crystal  space group  method  K0 [GPa]
tetragonal EuSb2O4I  P4/mmm, no. 123  DFT-PBEsol  72